Computed values

B1 AlN by r2SCAN -> unit-cell parameter a 4.034 Å, density 4.148 g/cc, average nearest-neighbor distance 2.017 Å, d_min(N–first shell) 2.017 Å, maximum distance from N to its first-shell neighbors 2.017 Å [experiment: a = 4.045 Å (rock-salt (B1), X-ray powder diffraction); AlN (wurtzite, P63mc): density = 3230 kg/m³ (300 K)]
InGa4P3As2 (space group R3m) by PBEsol -> elastic tensor component C13 36.92 GPa, elastic tensor component C33 152.4 GPa, elastic tensor component C44 37.85 GPa, Poisson's ratio (Hill) 0.255, hardness (Vickers, empirical estimate) 6.532 GPa, speed of sound (longitudinal, polycrystalline) 5.249 km s⁻¹
AgF2 (space group #14) by r2SCAN -> softest optical mode frequency at q = 0 (negative if unstable) 46.26 cm^-1
AuAg2Zn (space group C2/m) by PBEsol+D3(BJ) -> electronic density of states near the Fermi level (within about 0.4 eV) 0.290 states/eV per atom
ordered Hg0.25Cd0.75S0.5Se0.5 (space group #160) by r2SCAN -> volume 27.2 Å^3/atom
Cr3Ru (space group Immm) by HSE06 -> calculated band gap 0.00 eV [experiment: Cr3Ru (Cr3Si type, Pm-3n): band gap = 0 eV (a metal, no gap)]
Pd3WS3Se2 (space group #8) by r2SCAN (remark: doubtful: the average over energy may be far from the value at the Fermi level itself, and can even change the other way) -> electronic density of states near the Fermi level (within about 0.2 eV) 0.411 states/eV per atom
ordered Sn0.25Ge0.25Si0.5O2 (space group #12) by PET-OMAD-S (machine-learned potential) -> Hill-averaged shear modulus GH 145.2 GPa, Hill-averaged Young's modulus 364.3 GPa, Poisson's ratio (Hill) 0.254, speed of sound (longitudinal, polycrystalline) 8.855 km s⁻¹, S-wave velocity of the polycrystalline material 5.085 km s⁻¹, ΘD (elastic) 801.0 K
double perovskite NaLa2TaO6, +2% uniaxial strain along [100] by rev-vdW-DF2 -> calculated smallest valence-to-conduction band gap at the same k-point 4.374 eV
Mg6La4CdAg (space group #42) by PBEsol -> softest optical mode frequency at q = 0 (negative if unstable) 33.90 cm^-1
InAl3P2Sb2 (space group R3m) by r²SCAN+D4+SOC -> ΔEf -0.36 eV atom⁻¹
Rh2O3(II)-type In2O3, -0.75% uniaxial strain along [010] by sX-LDA -> calculated band gap 2.30 eV [experiment: unstrained In2O3 (phase not stated): optical gap = 3.7 eV (direct)]
RuNi3Ge2 (space group #99) by HISS -> calculated band gap 0.00 eV
TaPb2CGe2 (space group #119) by PBEsol (remark: without LO-TO splitting) -> highest optical phonon frequency at Γ 515 cm^-1
Ag3NiCu2Sn2 (space group #38) by PBEsol -> density 9.798 g/cc, average nearest-neighbor distance 2.734 Å, unit-cell parameter a 4.493 Å, cell length b 5.648 Å, unit cell dimension c 9.976 Å, ⟨dNN⟩ (Ni site, 12-fold coordination) 2.816 Å
MnCo (space group Pmmn), on the lattice of MnIr by PBEsol -> electronic density of states near the Fermi level (within about 0.4 eV) 1.400 states/eV per atom, spin polarization near the Fermi level -28.43 %, maximum zone-centre vibrational frequency of the computational cell 201.7 cm^-1, largest on-site spin moment 2.914 μB